CH<sub>3</sub>C(C)C(CH)CH<sub>2</sub> on Ru(10-15) | optB88-vdW//rev-vdW-DF2 (remark: the same calculation in rev-vdW-DF2 missed its lab check) | formation energy (against CH4(g) and H2(g)): 4.71 eV
O-vacancy defect near the interface of an amorphous Al<sub>2</sub>O<sub>3</sub> film on amorphous InGaZn<sub>4</sub>O<sub>7</sub>, distance to interface 1 = 0.7 Å, in a-Al<sub>2</sub>O<sub>3</sub>, neighbors 2 × Al, 1 × Zn, E<sub>F</sub> − E<sub>VBM</sub>(a-InGaZn<sub>4</sub>O<sub>7</sub>) = 0, μ from the O<sub>2</sub> molecule | DFT (r2SCAN) (remark: one site in one model; includes a wider rearrangement of the stack; not checked against measurements) | formation energy (charge +1): 4.17 eV | formation energy (charge 0): 5.74 eV